DFT results

| crystal | space group | method | reflectance dip wavelength [nm] | minimum reflectance of the dip [%] |
|---|---|---|---|---|
| Nb2CuZn | P4/mmm | r2SCAN | 610 | 50 |